First-principles data

| compound | case | functional | remark | BE(Co 2p3/2) relative to the Fermi edge with single-line experimental calibration [eV] |
|---|---|---|---|---|
| clean Co(0001) surface | surface Co atom (bonded to H and 9 Co, and to B of the adsorbate; level with the adsorbate-free surface's top heavy atom; one of 2 alike) beside reacted B2H6 (split into B2H5 (on Co) and H (on Co)), surface coverage 1.19 nm⁻² | PBEsol ΔSCF on r²SCAN+rVV10 geometries | its lab check passed, but had no case like this; its calibration, in a metal, may not carry over; other products may be lower; about the mean of a spin-split line | 778.33 |